| Crystal | Space group | Case | Method | Remark | Result |
|---|---|---|---|---|---|
| Fe4CoPt5 | P4/mmm | uniaxial strain ε = -1.5% along [100] | PET-OMat-S (machine-learned potential) | - | ΔE vs. the undeformed cell 4.086 meV/atom; uniaxial stress (+ tensile, − compressive) -6.995 GPa |
| V3Co | Pm-3n | +0.8% isotropic strain within the (001) plane | MEAM (force field) | - | ΔE vs. the undeformed cell 1.207 meV/atom; average in-plane normal stress (+ tensile, − compressive) 1.861 GPa |
| Li2CdZnF6 | R3 | +2.4% [11-20] uniaxial strain, lateral dimensions fixed | SevenNet-0 (machine-learned potential) | - | ΔE vs. the undeformed cell 2.028 meV/atom; uniaxial stress (+ tensile, − compressive) 2.236 GPa |
| nickeline (NiAs) | P63/mmc | -2.4% biaxial strain in the (0001) plane | SevenNet-0 (machine-learned potential) | - | ΔE vs. the undeformed cell 10.05 meV/atom; average in-plane normal stress (+ tensile, − compressive) -4.614 GPa |
| Ga3Al3P4As2 | Pmm2 | uniaxial strain ε = -1% along [010] | GGA-PBEsol | - | ΔE vs. the undeformed cell 0.825 meV/atom; uniaxial stress (+ tensile, − compressive) -1.236 GPa |
| NbW3S8 | P-6m2 | -2.4% isotropic strain within the (0001) plane | GFN1-xTB (tight binding) | - | ΔE vs. the undeformed cell 13.47 meV/atom; average in-plane normal stress (+ tensile, − compressive) -5.642 GPa |
| RbOs2O6 | Fd-3m | +2% isotropic strain within the (001) plane | PET-OMat-S (machine-learned potential) | - | ΔE vs. the undeformed cell 8.122 meV/atom; average in-plane normal stress (+ tensile, − compressive) 4.187 GPa |
| ordered SnS0.4Se0.6 | R-3m | uniaxial strain ε = -1% along [100] | CHGNet 0.3.0 (machine-learned potential) | - | ΔE vs. the undeformed cell 0.047 meV/atom; uniaxial stress (+ tensile, − compressive) -0.049 GPa |
| ordered Sc0.5In0.5N | R-3m | -1% isotropic strain within the (0001) plane | GGA-PBEsol | - | ΔE vs. the undeformed cell 3.538 meV/atom; average in-plane normal stress (+ tensile, − compressive) -4.576 GPa |
| fcc Sn | - | uniaxial strain ε = +2.4% along [111] | PET-MAD-S 1.6 (machine-learned potential) | - | ΔE vs. the undeformed cell 1.387 meV/atom; uniaxial stress (+ tensile, − compressive) 0.748 GPa |
| SrSnO3 | P4/mbm | +0.8% isotropic strain within the (001) plane | GGA-PBE | - | ΔE vs. the undeformed cell 1.173 meV/atom; average in-plane normal stress (+ tensile, − compressive) 1.908 GPa |
| HfNi2Si2 | I4/mmm | biaxially strained by +3% in the (100) plane, cell otherwise fixed | PET-MAD-S 1.6 (machine-learned potential) | - | ΔE vs. the undeformed cell 27.77 meV/atom; average in-plane normal stress (+ tensile, − compressive) 10.44 GPa |
| Os | P63/mmc | +0.75% biaxial strain in the (0001) plane | PET-OMat-S (machine-learned potential) | - | ΔE vs. the undeformed cell 3.711 meV/atom; average in-plane normal stress (+ tensile, − compressive) 5.418 GPa |
| YInSi2O7 | C2 | uniaxial strain ε = -1% along [001] | PET-OMat-S (machine-learned potential) | - | ΔE vs. the undeformed cell 0.491 meV/atom; uniaxial stress (+ tensile, − compressive) -1.202 GPa |
| Tl2Al2SSe3 | P3m1 | -2.4% [1-100] uniaxial strain, lateral dimensions fixed | PBE+D3(BJ) | - | ΔE vs. the undeformed cell 3.856 meV/atom; uniaxial stress (+ tensile, − compressive) -1.891 GPa |
| SrCaZr2O6 | I-42m | uniaxial strain ε = +1% along [001] | GGA-PBEsol | - | ΔE vs. the undeformed cell 1.257 meV/atom; uniaxial stress (+ tensile, − compressive) 3.144 GPa |
| Ti3Ta3Ru4Cu2 | P-3m1 | +1.2% isotropic strain within the (0001) plane | r²SCAN | - | ΔE vs. the undeformed cell 4.758 meV/atom; average in-plane normal stress (+ tensile, − compressive) 4.103 GPa |
| AuIn2Sn2 | C2/c | +1.2% uniaxial strain along [001] | GGA-PBE | doubtful | ΔE vs. the undeformed cell 0.315 meV/atom |
| ordered W0.75Mo0.25Si2 | C2/m | +3% isotropic strain within the (001) plane | MACE-MPA-0 (machine-learned potential) | - | ΔE vs. the undeformed cell 42.46 meV/atom; average in-plane normal stress (+ tensile, − compressive) 15.85 GPa |
| PbSi4C5 | R3m | uniaxial strain ε = -1% along [0001] | GGA-PBE | - | ΔE vs. the undeformed cell 1.627 meV/atom; uniaxial stress (+ tensile, − compressive) -4.314 GPa |
| ordered PbS0.2Te0.8 | I4/mmm | [001], [100] shear strain component = +1.12% | GFN1-xTB (tight binding) | - | ΔE vs. the undeformed cell 0.152 meV/atom; τ 0.146 GPa |
| LiScF4 | R-3m | [0001], [1-100] shear strain component = +3% | GGA-PBE | - | ΔE vs. the undeformed cell 1.083 meV/atom; τ 1.027 GPa |
| Mn2FeCo | Immm | +1.6% biaxial strain in the (001) plane | MEAM (force field) | - | ΔE vs. the undeformed cell 5.495 meV/atom; average in-plane normal stress (+ tensile, − compressive) 4.515 GPa |
| HfSSe | - | 2D form, under an in-plane biaxial strain of +2.4% | rSCAN | - | ΔE vs. the undeformed cell 11.79 meV/atom; average in-plane stress (tensile positive) 2.123 N/m |
| ordered Sn0.5Ge0.5O2 | Cmmm | +1% isotropic strain within the (001) plane | CHGNet 0.3.0 (machine-learned potential) | - | ΔE vs. the undeformed cell 1.820 meV/atom; average in-plane normal stress (+ tensile, − compressive) 2.536 GPa |
| orthorhombic NaBF4 | - | [010], [001] shear strain component = +2.4% | MACE-MPA-0 (machine-learned potential) | - | ΔE vs. the undeformed cell 0.246 meV/atom; τ 0.261 GPa |
| SiC | R-3m | +1.6% [11-20] uniaxial strain, lateral dimensions fixed | GFN1-xTB (tight binding) | - | ΔE vs. the undeformed cell 3.458 meV/atom; uniaxial stress (+ tensile, − compressive) 5.882 GPa |
| Fe2CoPd5 | P4/mmm | -0.75% isotropic strain within the (100) plane | PET-OMat-S (machine-learned potential) | - | ΔE vs. the undeformed cell 1.506 meV/atom; average in-plane normal stress (+ tensile, − compressive) -2.286 GPa |
| ZB InAs | - | -3% isotropic strain within the (001) plane | revPBE+D3(BJ) | - | ΔE vs. the undeformed cell 11.82 meV/atom; average in-plane normal stress (+ tensile, − compressive) -2.318 GPa |
| ordered GaP0.6As0.4 | R3m | uniaxial strain ε = -3% along [1-100] | GFN1-xTB (tight binding) | - | ΔE vs. the undeformed cell 6.170 meV/atom; uniaxial stress (+ tensile, − compressive) -2.855 GPa |
| Ti4AlN3 | P63/mmc | +1% biaxial strain in the (0001) plane | WC | - | ΔE vs. the undeformed cell 3.171 meV/atom; average in-plane normal stress (+ tensile, − compressive) 4.613 GPa |
| Pt3Se4S2 | R3 | +2% biaxial strain in the (0001) plane, other dimensions held | PBE+D3(BJ) | - | ΔE vs. the undeformed cell 12.01 meV/atom; average in-plane normal stress (+ tensile, − compressive) 4.802 GPa |